First-principles data

triclinic Ti4FeCoS8 [No. 2] was studied in r2SCAN, where its modulus of rigidity (G) equals 54 GPa and its Young's modulus (Y) equals 130 GPa.